First-principles data

crystal & case & functional & Ru-C distance in the transition state (breaking bond) [Å] & magnitude of the transition state's imaginary frequency (rigid slab) [cm-1] & net Bader charge on the adsorbate in the transition state [e] & zero-point correction to the forward barrier [eV] \\
\hline
reaction Ru(Me-amd)2(CO)2* → Ru(Me-amd)2(CO)* + CO* on Ru(0001) precovered with 5.0 CH3 per nm² & 1.59 nm² cell, Me-amd: N,N'-dimethylacetamidinate & rev-vdW-DF2 & 2.51 & 175 & -0.94 & -0.04 \\